First-principles data

compound	system	functional	remark	result
2H-aluminum nitride	O substitutional on N paired with a Ti substitutional on Al, +1 charge state, S = 1/2, symmetry close to Cs	DD-PBE0 on HSE06 geometries	-	net spin on all the Al atoms 0.04 electrons; net spin on all the N atoms 0.04 electrons; net spin on all the O atoms 0.03 electrons; net spin on all the Ti atoms 0.89 electrons
sapphire (alumina)	Mg substitutional on Al paired with a Zn substitutional on Al, q = -1, S = 1/2, approximately C1 symmetry	r2SCAN on HSE06 geometries	HSE06, which gave the structure, may spread the hole too far	net spin on all the Al atoms -0.01 electrons; net spin on all the Mg atoms 0.00 electrons; net spin on all the O atoms 0.89 electrons; net spin on all the Zn atoms 0.12 electrons